When trigonal ordered AlP0.75As0.25 (#156) is calculated with rSCAN, the harmonic average of the effective mass of holes over crystal directions is 0.391 m_e. We ran r²SCAN on tetragonal Na5AuO2Te (#123) and found that its harmonic average of the effective mass of holes over crystal directions is 0.879 m_e. We ran rev-vdW-DF2 on SrSnTeO6 (P312) and found that its harmonic average of the effective mass of holes over crystal directions is 4.166 m_e. When cubic Sr3BiBr3 (#221) is calculated with r²SCAN, the harmonic average of the effective mass of holes over crystal directions is 0.339 m_e. When monoclinic HgIn2TeSe3 (#8) is calculated with r²SCAN (remark: doubtful), the harmonic average of the effective mass of holes over crystal directions is 0.269 m_e. When monoclinic Be2Sn2P3As (#5) is calculated with GGA-PBEsol, the harmonic average of the effective mass of holes over crystal directions is 0.207 m_e, the shear modulus (VRH average) is 48.97 GPa, the Hill Young's modulus EH is 120.7 GPa, the Poisson's ratio (Hill) is 0.233 and the polycrystalline P-wave velocity is 5.669 km/s. When orthorhombic Ag2GeSe2Te (#36) is calculated with r²SCAN, the harmonic average of the effective mass of holes over crystal directions is 0.143 m_e. When rhombohedral CaGa2As2O7 (#155) is calculated with TASK (remark: doubtful), the harmonic average of the effective mass of holes over crystal directions is 3.541 m_e.